Calculated properties

Within HSE06 hybrid DFT, C on W's site in 2H-WSe2 (space group P63/mmc) is found to have a nearest-neighbor C-Se distance (charge state +1) of 1.94 Å, a magnitude of the C displacement from its lattice site for defect charge +1 of 1.31 Å, a nearest-neighbor C-Se distance (charge state 0) of 1.94 Å, a magnitude of the C displacement from its lattice site for defect charge 0 of 1.34 Å, a nearest-neighbor C-Se distance (charge state -1) of 1.94 Å and a magnitude of the C displacement from its lattice site for defect charge -1 of 1.32 Å. ligand substitution in water (SO4²⁻ + [Sc(H2O)7]³⁺ ⇌ [Sc(SO4)(H2O)5]⁺ + 2 H2O) (ligand, in any protonation state: sulfate) was studied in LC-ωPBE-D3(BJ)/SMD//B3LYP-D4 with no outer waters (remark: the same calculation in ωB97M-V/SMD missed its lab check; the method's mean absolute error on like measurements is 8.8 log units), where its log10 of the complex formation constant at 25 °C equals 18.9. One H2 molecule in fluorinated silicate glass (SiOF) containing 7 at.% F (Si36F8O68 cell) (at one cell's bottleneck, in a ring of 7 Si and 7 O atoms, centred 2.06 Å from the nearest atom of the undisturbed glass, closest contact H to O 2.37 Å) was studied in r²SCAN on r²SCAN+rVV10 geometries (remark: not checked against measurements; the glass is a bond-switching model), where its permeation barrier (highest point on the lowest-barrier path through the glass, relative to the free gas) equals 0.32 eV and its activation energy for diffusion, from the most stable site to the top of the easiest path through the glass equals 0.36 eV. A Si atom (bonded to 3 O at 1.64 to 1.65 Å and 1 Si at 2.53 Å; 1.3 Å from the defect's centre; 5.8 Å into the amorphous SiO2 from the interface at the C face (000-1) of 4H-SiC) at an O vacancy (charge 0; 5.4 Å into the amorphous SiO2 from the interface at the Si face (0001) of 4H-SiC) in a stack of nitrogen-containing SiO2 on the ±(0001) surfaces of 4H-SiC was studied in HSE06 hybrid DFT (remark: one small model of the interface), where its ground-state Si partial charge from intrinsic atomic orbitals equals 1.42 e. Within r²SCAN+rVV10, the reaction C3H7O* → C3H6O + H* at a full inhibitor layer of isopropanol (bound by iPrOH → C3H7O* + ½ H2; 3.8 per nm²) on bare Ru(0001) surface (1.57 nm² cell) (remark: this method missed its lab check on layers' densities and losses; a higher saddle may lie on the way) is found to have an activation energy barrier of 0.93 eV. Within PBE0-D3(BJ)//ωB97X-D3(BJ), the gas-phase dissociative ionization e⁻ + BCl3(py) → BCl3 + pyridine⁺ + 2 e⁻ (py: pyridine) (remark: not checked against measurements) is found to have a thermodynamic threshold (T = 0 K) of 10.11 eV. Substitutional Co on the W site (CoW) in hexagonal WC (space group P-6m2) was studied in r2SCAN meta-GGA (remark: not checked against measurements), where its solution energy of Co relative to bulk Co and bulk W equals 3.02 eV. The band of the skeletal bend at C bonded to three C and N (mixed with the C-C stretch of CH3 bonded to C; rock of CH3 bonded to C; the highest in wavenumber of 3 such; 5 modes per cell) at the reacting site after the step O-H* + Mo(NtBu)2(NMe2)2 → O-Mo(NtBu)2(NMe2)* + HNMe2 on SiO2(101) (α-cristobalite, 4.9 single silanols/nm²) (1.6 nm² cell) was studied in DFT (PBEsol) (remark: not checked against measurements; the product may have lower forms), where its infrared intensity per cell for polarization perpendicular to the surface equals 14 km/mol. The complex formed by the N vacancy and interstitial H (V_N–H_i) in AlN (in its lowest form at each charge) was studied in HSE06 hybrid DFT (remark: not checked against measurements), where its charge-state -1 relaxation volume, Fermi level pinned to the valence band edge equals 2.7 Å^3, its charge-state -1 relaxation volume, Fermi level pinned to the conduction band edge equals -4.3 Å^3, its ∂E^f/∂ε_biax, (001) plane, tensile ε > 0, q = -1, EF = VBM equals -88 meV/%, its minimum ∂E_form/∂ε over orientations, uniaxial tension along [100] with lateral relaxation, charge state -1, Fermi level at Ev equals -51 meV/% and its maximum strain derivative of the defect formation energy over orientations, uniaxial tension along [100], charge state -1, Fermi level at the VBM equals -8 meV/%. Within r²SCAN+rVV10, MoO2Cl2 adsorbed on a bare TiN(100) slab (coverage 0.86 per nm², intact) is found to have a q_ads (Bader, net) of -1.59 e and an adsorbate-induced work function change of 1.35 eV. Within PBE0-D3(BJ)/SMD//B3LYP-D4, the aqueous cleavage of the Si-N bond of SiF3-N(SiH3)2 (a cluster model of silicon nitride) by HF2⁻ with NH4⁺ (3 further explicit waters, etchant at 1 mol/L, its parts already together, associative path) (remark: this method missed its lab check) is found to have a TS4 Gibbs energy ΔG referenced to the separate reactants at 25 °C (Si–N bond rupture) of -36.4 kJ/mol and a Gibbs free energy of the product complex relative to the separated reactants at 25 °C of -57.6 kJ/mol. A surface Ir atom (bonded to 9 Ir, and to O of the adsorbate; level with the adsorbate-free surface's top heavy atom) beside intact adsorbed iPrOH on bare Ir(111) (coverage 0.98 per nm²) was studied in r²SCAN on r²SCAN+rVV10 geometries, where its ground-state partial charge on Ir from Bader analysis equals 0.12 e and its Q_Bader of Ir (final state, incl. core-hole charge) equals -0.04 e. Within r²SCAN+rVV10, free-standing InSe monolayer with C at the Se site is found to have a preferred charge state when the Fermi level lies at the middle of the band gap of 0.00 e. An O atom (neighbours Ga at 1.80 Å (which has 4 O), In at 2.05 Å (6 O), In at 2.16 Å (6 O); 2.2 Å from the defect) at an O vacancy (charge +2; the missing O was bonded to 1 In and 2 Ga; nearest metals Ga at 2.3 Å, In at 2.5 Å, Ga at 2.6 Å, In at 3.1 Å and In at 3.6 Å) in amorphous phase of In-Ga-Zn-O with 2:1:1 cation stoichiometry was studied in HSE06 ΔSCF on r²SCAN geometries (remark: not checked against measurements; a learned potential made the glass; without the cell's charged background, about 0.2 eV higher per unit of positive charge), where its EB(O 1s) − ⟨EB(O 1s, defect-free film)⟩ equals -0.17 eV. Within a mean-field microkinetic model on r²SCAN+rVV10//rev-vdW-DF2 (worse than guessing on published processes), thermal ALD of NbSi2 on Si-terminated NbSi2(10-12) from Nb(CH3O)5, then Si2Cl6, then H2 (doses: 10 Pa for 2 s then 100 Pa for 10 s then 100 Pa for 10 s, with 5 s purges) (remark: this model missed its lab check; growth from the precursor alone may be false; the model has no sink for the precursor's carbon, so any that stays limits growth; saturation is unsure, as dense layers rebuild the surface; no growth of NbSi2, with solid SiO2 favoured; that may be false, as this functional puts deposition too far uphill) is found to have a net Nb deposition per ALD cycle at 400 °C of 0.00 atoms/nm² and a net Si deposition per ALD cycle at 400 °C of 0.00 atoms/nm². Within r²SCAN with HSE06 band edges, interstitial P (P_i) in zinc-blende BN (remark: a lower state may be missing; an unsure finite-size correction; the guest may have taken a host atom's site; such peaks were too low in GaN) is found to have a peak emission energy Eem for electron capture at charge +3 (if radiative) of 1.27 eV. an extra Bi atom in fluorosilicate glass (SiOF) with 7% F (charge 0, mean over cells' lowest sites) was studied in r²SCAN+rVV10 on r²SCAN geometries (remark: not checked against measurements; the glass is a bond-switching model), where its E_sol (ref. bulk Bi) equals 2.29 eV and its solution energy with a gas-phase Bi atom as reference equals -0.25 eV. Within r²SCAN-D4//ωB97X-D3(BJ), the gas-phase dissociative electron attachment e⁻ + Rh(acac)(C4H6) → Rh(C4H6) + acac⁻ (acac: acetylacetonato, ligand: butadiene) (remark: not checked against measurements) is found to have a thermodynamic threshold (T = 0 K) of 1.85 eV. a single gas-phase pair of neutral Al and La atoms (lowest electronic state found, head-on collision, by centre-of-mass energy) was studied in scalar-relativistic PBE0 (remark: not checked against measurements), where its minimum internuclear distance at a collision energy of 1000 eV equals 0.551 Å and its minimum internuclear distance at a collision energy of 3000 eV equals 0.3714 Å. Within transition-state theory on rev-vdW-DF2//r²SCAN+rVV10, the reaction RuCp2 → C10H9Ru* + H* (by C-H scission; RuCp2 = bis(cyclopentadienyl)ruthenium) on bare W(110) (1.13 nm² cell, gas at 10 Pa) (remark: this method missed its lab check on sticking probabilities; crowded by its periodic images; the adsorbed molecule has a nearly broken bond; with estimated vibrations) is found to have a base-10 logarithm of the per-site net rate in s⁻¹ at 150 °C, assuming no competing reactions of 4.2, a base-10 logarithm of the per-site net rate in s⁻¹ at 250 °C, assuming no competing reactions of 4.2, a base-10 logarithm of the per-site net rate in s⁻¹ at 350 °C, assuming no competing reactions of 4.1 and a base-10 logarithm of the per-site net rate in s⁻¹ at 450 °C, assuming no competing reactions of 4.1. an added oxygen atom in amorphous Ti35Si22N43 (in one cell, at the most stable site, with nearby atoms Ti 1.94, Ti 1.98, Ti 2.05, Ti 2.39 Å away) was studied in r2SCAN meta-GGA (remark: a learned potential made the glass), where its lowest of the three normal-mode frequencies of oxygen in a rigid host equals 368 cm^-1, its middle of the three O normal-mode frequencies in a rigid host equals 439 cm^-1 and its O vibrational frequency (frozen host, highest of three modes) equals 577 cm^-1. HF + Ge(OH)3(NH2) → NH3 + GeF(OH)3 (in water) (undissociated molecules at 1 mol/L in pure water, no explicit solvent) was studied in DLPNO-CCSD(T)/CBS//B3LYP-D4 plus ωB97M-V/SMD solvation (remark: checked against only a few measurements; the continuum hydrates HF too weakly), where its change in Gibbs energy on reaction at 25 °C equals -39.9 kJ/mol. the reaction SiClF* → SiF* + Cl* on Ni/Si-terminated NiSi(010) (axes b < a < c) was studied in harmonic transition-state theory on optB88-vdW//rev-vdW-DF2 (remark: the same calculation in rev-vdW-DF2 missed its lab check on barriers; the surface itself rearranges), where its decadic logarithm of the forward rate coefficient in s⁻¹ at 200 °C equals 8.4, its decadic logarithm of the forward rate coefficient in s⁻¹ at 300 °C equals 9.1, its decadic logarithm of the forward rate coefficient in s⁻¹ at 400 °C equals 9.6 and its common logarithm of the rate constant of the back reaction in s⁻¹ per site, at 300 °C and unit coverages equals 6.3. An H atom (of a hydroxyl; nearest O at 1.008 and 1.65 Å; its O has Ga at 1.89 Å (which has 3 O), In at 2.13 Å (6 O)) at an O vacancy holding two H (charge +2; as one H on metal and a hydroxyl; the missing O was bonded to 2 In, 1 Ga and 1 Zn; nearest metals Ga at 1.9 Å, Zn at 2.4 Å, In at 2.7 Å, In at 3.0 Å and In at 3.7 Å) in amorphous phase of In-Ga-Zn-O with 3:2:1 cation stoichiometry was studied in HSE06 on r²SCAN geometries (remark: such values missed their lab check, which had only other elements; a learned potential made the glass), where its nuclear quadrupole coupling constant C_Q of ²H equals 0.176 MHz and its η (EFG) equals 0.10.